Formula; Symmetry; Theory; Formation energy [eV/atom]
cubic perovskite cesium calcium chloride; Pm3̄m; BLYP; -2.40